Simulation summary

## orthorhombic Mn₂Rh₂H (space group Cmce)
DFT (r2SCAN) results
E_f: -0.4 eV atom⁻¹